First-principles data

formula, space group, system, theory, remark, top optical phonon [cm-1]
NbSiP, P4/nmm, -, PET-MAD-S 1.6 (machine-learned potential), without LO-TO splitting, 439
PdNiP, #189, -, DFT (r2SCAN), without LO-TO splitting, 336
PtPd6Ag, #225, -, SevenNet-l3i5 (machine-learned potential), without LO-TO splitting, 184
ordered ZnS0.5Te0.5, #156, +2.4% biaxial strain in the (11-20) plane, hybrid DFT (HSE06), without LO-TO splitting, 314
solid hydrogen peroxide (HO), -, +1.6% biaxial strain in the (110) plane, rVV10, without LO-TO splitting, 3203
CsBeAs, P63/mmc, -, PET-MAD-S 1.6 (machine-learned potential), without LO-TO splitting, 510
AlGa2P2Sb, #8, -, DFT (PBEsol), without LO-TO splitting, 424
ordered In0.25Ga0.75P, #156, -1.2% biaxial strain in the (10-10) plane, DFT (r2SCAN), without LO-TO splitting, 394